Calculated properties

PBE gives Hg2CdSeTe2 in #156 a lowest optical phonon at the zone centre (negative if imaginary) of 20.84 cm⁻¹.
SevenNet-l3i5 (machine-learned potential) predicts that Bi2Sn2Au in #21 (remark: without LO-TO splitting) has a highest zone-center phonon frequency of 97 cm-1.
PBEsol gives an ultrathin sheet of As2ScSbSe2Te4 (remark: doubtful) an ionization energy of 5.3 eV.
PBE gives Ba2Co4Ge5 in Cmcm a volume of 18 Å³/atom.
PBEsol gives NiCrP2 in #164 a lattice constant a of 3.246 Å, a lattice constant c of 5.314 Å, a density of 5.912 g/cm³ and a mean distance to the nearest neighbour of 2.278 Å.
WC gives CdZn3S2Se2 in P3m1 (-2.4% biaxial strain in the (0001) plane) a mean electron effective mass of 0.11 m_e.
PBEsol gives CuLi2KS2 in #187 a formation energy of -0.5 eV/atom.
PBEsol predicts that NbTa3N4O4 in #8 ((001) in-plane biaxial strain of +2%) has a hole mass (harmonic mean over directions) of 1.862 m_e, an energy relative to the unstrained cell of 14.97 meV/atom and a mean in-plane stress, positive in tension of 8.955 GPa.